{"formula": "rhombohedral WNbS₄", "sg": "R3m, rhombohedral", "case": "As_S (site 3 of 8), 1 out of 24", "xc": "r2SCAN-L", "density of states within about 0.4 eV of the Fermi level [states/eV per atom]": 0.394}
{"formula": "V4Mo3Co", "sg": "P4/mmm", "case": "Nb substituting for Mo (8-fold site), 1 in 12", "xc": "GGA-PBEsol", "density of states within about 0.4 eV of the Fermi level [states/eV per atom]": 0.968, "spin polarisation near the Fermi level [%]": 7.72, "net spin moment of the cell [μB]": 3.758, "largest spin moment on one atom [μB]": 0.866}
{"formula": "orthorhombic Ir₂Si", "sg": "Pnma, orthorhombic", "case": "Li_Si, 1 out of 8", "xc": "r2SCAN+SOC", "density of states within about 0.4 eV of the Fermi level [states/eV per atom]": 0.462}
{"formula": "Au5Cu6Zn", "sg": "Immm", "xc": "HSE06 hybrid DFT", "density of states within about 0.4 eV of the Fermi level [states/eV per atom]": 0.236}
{"formula": "orthorhombic PtRh₂", "sg": "Pnma, orthorhombic", "xc": "HSE06 hybrid DFT", "density of states within about 0.4 eV of the Fermi level [states/eV per atom]": 1.116}
{"formula": "CaMg2LaAg4", "sg": "R-3m", "case": "neutral Mg-on-La antisite, 32-atom cell", "xc": "r2SCAN meta-GGA", "density of states within about 0.4 eV of the Fermi level [states/eV per atom]": 0.508}
{"formula": "cubic CoRuMgSi", "sg": "F4̄3m, cubic", "case": "Ru_Co⁰, 32-atom supercell", "xc": "r2SCAN+rVV10", "density of states within about 0.4 eV of the Fermi level [states/eV per atom]": 0.588}
{"formula": "hexagonal Zr₂Hf", "sg": "P6/mmm, hexagonal", "case": "Hfᵢ⁰, 36-atom supercell", "xc": "r2SCAN meta-GGA", "density of states within about 0.4 eV of the Fermi level [states/eV per atom]": 0.854}
{"formula": "hexagonal Mn₇P₄", "sg": "P6̄m2, hexagonal", "case": "Cᵢ⁰, 33-atom supercell", "xc": "HSE06 hybrid DFT", "density of states within about 0.4 eV of the Fermi level [states/eV per atom]": 0.279, "spin polarisation near the Fermi level [%]": -22.14, "net spin moment of the cell [μB]": 56.38, "largest spin moment on one atom [μB]": 4.047}
{"formula": "PtSe", "sg": "Fm-3m", "xc": "GGA-PBEsol", "density of states within about 0.4 eV of the Fermi level [states/eV per atom]": 0.508}
{"formula": "CoIn5", "sg": "I4/mcm", "case": "Ni substituting for Co, 1 in 4", "xc": "r2SCAN meta-GGA", "density of states within about 0.4 eV of the Fermi level [states/eV per atom]": 0.473}
{"formula": "tetragonal Al₈Fe₄Hf", "sg": "I4/mmm, tetragonal", "xc": "N12", "density of states within about 0.4 eV of the Fermi level [states/eV per atom]": 0.563, "spin polarisation near the Fermi level [%]": -18.12, "largest spin moment on one atom [μB]": 1.196}
{"formula": "hexagonal AlCuY", "sg": "P6̄2m, hexagonal", "xc": "vdW-DF3-opt1", "density of states within about 0.4 eV of the Fermi level [states/eV per atom]": 0.546}
{"formula": "monoclinic MoW₃Nb₃", "sg": "Cm, monoclinic", "case": "Mo_Nb⁰ (site 2 of 3), 28-atom supercell", "xc": "GGA-PBEsol", "density of states within about 0.4 eV of the Fermi level [states/eV per atom]": 0.570}
{"formula": "MgSc14Hf", "sg": "P4/mmm", "case": "neutral Sc vacancy (site 1 of 5), 32-atom cell", "xc": "r2SCAN meta-GGA", "density of states within about 0.4 eV of the Fermi level [states/eV per atom]": 1.634}
{"formula": "rhombohedral V₃HfC₄", "sg": "R3̄m, rhombohedral", "case": "v_V⁰ (site 1 of 2), 32-atom supercell", "xc": "r2SCAN meta-GGA", "density of states within about 0.4 eV of the Fermi level [states/eV per atom]": 0.403}
{"formula": "Ta4Nb", "sg": "I4/m", "xc": "HSE06 hybrid DFT", "density of states within about 0.4 eV of the Fermi level [states/eV per atom]": 1.090}
{"formula": "rhombohedral ZrHf₃CN₂", "sg": "R3m, rhombohedral", "case": "Cl_N (next to 6 Hf), 1 out of 8", "xc": "r2SCAN+rVV10", "density of states within about 0.4 eV of the Fermi level [states/eV per atom]": 0.396}
{"formula": "AlB2-type HfB2", "sg": "P6/mmm", "case": "Nb substituting for Hf, 1 in 8", "xc": "r2SCAN+SOC", "density of states within about 0.4 eV of the Fermi level [states/eV per atom]": 0.135}
{"formula": "CaAu10Ag2", "sg": "P-1", "xc": "GAM", "remark": "doubtful", "density of states within about 0.4 eV of the Fermi level [states/eV per atom]": 0.255}
{"formula": "tetragonal Ni₄PtFe₃", "sg": "I4/mmm, tetragonal", "case": "Ni_Pt⁰, 32-atom supercell", "xc": "r2SCAN meta-GGA", "density of states within about 0.4 eV of the Fermi level [states/eV per atom]": 0.611, "spin polarisation near the Fermi level [%]": -56.04, "net spin moment of the cell [μB]": 50.64, "largest spin moment on one atom [μB]": 3.186}
{"formula": "D022 Al₃Nb", "sg": "I4/mmm, tetragonal", "case": "Fe_Al (site 2 of 2), 1 out of 27", "xc": "HSE12", "density of states within about 0.4 eV of the Fermi level [states/eV per atom]": 0.135, "spin polarisation near the Fermi level [%]": -4.47, "net spin moment of the cell [μB]": 4.79, "largest spin moment on one atom [μB]": 3.523}
{"formula": "tetragonal CoRu₃Ca₂B₄", "sg": "P4̄m2, tetragonal", "xc": "r2SCAN meta-GGA", "density of states within about 0.4 eV of the Fermi level [states/eV per atom]": 0.422}
{"formula": "cubic AgTeF₆", "sg": "Fm3̄m, cubic", "xc": "r2SCAN meta-GGA", "density of states within about 0.4 eV of the Fermi level [states/eV per atom]": 0.166}